Computed values

Crystal  Space group  Case  Theory  Surface energy [J/m2]
CoSeS  P213  (110) surface  DFT (r2SCAN)  0.8